DFT results

formula & space group & case & theory & remark & formation energy [eV] \\
\hline
tetragonal Y$_{2}$AgGa$_{9}$ & P4/mmm & neutral point defect $\mathrm{H_{i}}$, 24 atoms per supercell, pure elements as reference & HSE06 & doubtful: it includes the strain energy of another functional's geometry & 0.59 \\
Co6Ni3Cu & Amm2 & neutral Ni vacancy (next to 8 Co, 2 Cu and 2 Ni), 30-atom cell, from the pure elements & r2SCAN+rVV10 & doubtful: it includes the strain energy of another functional's geometry & 1.85 \\
Rb5AuO2Po & P4/mmm & neutral Po vacancy, 36-atom cell, from the pure elements & PET-MAD-S 1.6 (machine-learned potential) & - & 3.92 \\
rhombohedral HfTiN$_{2}$ & R$\bar{3}$m & neutral point defect $\mathrm{Hf_{Ti}}$, 28 atoms per supercell, pure elements as reference & r2SCAN & doubtful & 0.12 \\
Rb2Pt3S4 & Fmmm & neutral S interstitial, 36-atom cell, from the pure elements & r2SCAN & - & 0.48 \\
tetragonal Ca$_{2}$MgGa$_{3}$Al$_{4}$ & P$\bar{4}$m2 & neutral point defect $\mathrm{Va_{Ca}}$, 30 atoms per supercell, pure elements as reference & LDA & doubtful: it includes the strain energy of another functional's geometry & 2.75 \\
SrPdRhGe2 & I-4m2 & neutral Sr vacancy, 25-atom cell, from the pure elements & vdW-DF & doubtful: it includes the strain energy of another functional's geometry & 2.83 \\
orthorhombic ZrSi$_{2}$C$_{3}$ & Pmm2 & neutral point defect $\mathrm{Va_{C}}$ (site 3 of 4), 48 atoms per supercell, pure elements as reference & r2SCAN & - & 0.15 \\
MgPbSe2 & P-1 & neutral F interstitial, 32-atom cell, from the pure elements & LDA & doubtful: it includes the strain energy of another functional's geometry & -2.88 \\
monoclinic ScVP$_{2}$O$_{8}$ & C2/m & neutral point defect $\mathrm{Va_{O}}$ (site 3 of 3), 36 atoms per supercell, pure elements as reference & PBEsol & - & 5.11 \\
Ga3Al3As2Sb4 & Pmm2 & neutral Ga-on-Sb antisite (site 1 of 3), 24-atom cell, from the pure elements & HSE06 & doubtful: it includes the strain energy of another functional's geometry & 2.09 \\
monoclinic POF & P2$_{1}$ & neutral point defect $\mathrm{Va_{F}}$, 36 atoms per supercell, pure elements as reference & r2SCAN+D3(BJ) & - & 4.69 \\